[r2SCAN] Mg2TiTa2N6 in C2/m: nearest neighbours (Ti–N) = 2.01 Å, nearest neighbours (Ta–N) = 2.06 Å, nearest neighbours (Mg–N) = 2.20 Å
[r2SCAN+U] Rb2InPuCl6 in P21/c: mean Bader basin volume (Rb) = 29.6 Å³, mean Bader basin volume (In) = 31.4 Å³, mean Bader basin volume (Pu) = 20.5 Å³, mean Bader basin volume (Cl) = 37.0 Å³